Formula  Space group  Functional  Result
AgCaRh  Imma, No. 74  r2SCAN  bulk resistivity times mean free path along the axis where the product is largest 19.1 ×10⁻¹⁶ Ω m²
Co2CrTi3(PO4)6  R3  HSE06  calculated bandgap energy 1.46 eV
Cl4CuLiMn  Imma, No. 74  r²SCAN+U  energy above hull (E_hull) 14 meV atom⁻¹; crystal density 3.18 g/cc
IInPbSe  R3m, No. 160  r2SCAN  r²SCAN bandgap excluding SOC 0.58 eV
perovskite gadolinium scandium oxide  -  r2SCAN  stiffness matrix element C11 326 GPa; stiffness matrix element C12 122 GPa; stiffness matrix element C13 130 GPa; stiffness matrix element C22 249 GPa; stiffness matrix element C23 115 GPa; stiffness matrix element C33 298 GPa
B2CaIr2  Fddd, No. 70  r2SCAN  total DOS at the Fermi energy calculated with SOC 0.15 per eV per atom; cohesive energy including spin-orbit coupling 6.21 eV atom⁻¹
PuSn2  I41/amd, No. 141  r2SCAN  DOS(EF) 0.95 per eV per atom
C4MoSc3  Immm, No. 71  r2SCAN  principal component of the electric field gradient at the molybdenum site 9.54 ×10²¹ V/m²; asymmetry parameter of the electric field gradient at Mo 0.27; magnitude of e²qQ/h at the Mo site 5.08 MHz; highest Mo NQR frequency 1.50 MHz; principal component of the electric field gradient at the carbon site 1.97 ×10²¹ V/m²; asymmetry parameter of the electric field gradient at C 0.09